We ran DFT (r2SCAN) on TaNiPt (space group C2/m) (+3% biaxial strain in the (001) plane, other dimensions held) and found that its average nearest-neighbor distance is 2.597 Å, its smallest first-neighbour distance of tantalum is 2.522 Å and its maximum first-shell Ta–neighbour separation r_max is 2.906 Å.
We ran DFT (r2SCAN) on Ta₆AlGaP (space group P6̄) (on the lattice of Zr6AlGaP) and found that its average nearest-neighbor distance is 2.702 Å and its average distance from the Ta site to its first coordination shell is 3.067 Å.
We ran DFT (r2SCAN) on ordered InAlSb₀.₅P₂.₅ (space group I4̄m2) (on the lattice of In2GaAl2P5) and found that its average nearest-neighbor distance is 2.416 Å and its mean distance d_avg of the 4 nearest atoms from the Sb site is 2.620 Å.
When HfTi₂Cr₂N₅ (space group R3m) (+2.4% biaxial strain in the (0001) plane, other dimensions held) is calculated with DFT (r2SCAN), the average nearest-neighbor distance is 2.152 Å, the smallest first-neighbour distance of hafnium is 2.218 Å and the maximum first-shell Hf–neighbour separation r_max is 2.220 Å.
When CsK₂TlCl₄ (space group P2/m) (+1.5% biaxial strain in the (010) plane, other dimensions held) is calculated with DFT (r2SCAN), the average nearest-neighbor distance is 3.219 Å, the smallest first-neighbour distance of potassium is 3.144 Å and the maximum first-shell K–neighbour separation r_max is 3.276 Å.
When Ca₂Au₂Cd₃ (space group C2/m) (on the lattice of Ca2Au2Ag3) is calculated with DFT (r2SCAN), the average nearest-neighbor distance is 2.858 Å and the average distance from the Cd site to its first coordination shell is 3.082 Å.
We ran r2SCAN+D3(BJ) on Co2S (space group Cmcm) (+3% shear strain between [001] and [100]) and found that its average nearest-neighbor distance is 2.148 Å, its smallest first-neighbour distance of sulfur is 2.141 Å and its maximum first-shell S–neighbour separation r_max is 2.161 Å.
We ran DFT (PBEsol) on CoIr2In3 (space group P-3m1) (on the lattice of CoNi2In3) and found that its average nearest-neighbor distance is 2.653 Å and its mean distance d_avg of the 14 nearest atoms from the Ir site is 2.861 Å.